Cd2HgTe3 (space group #119) | r2SCAN+rVV10 | net magnetization 0.0 μ_B/atom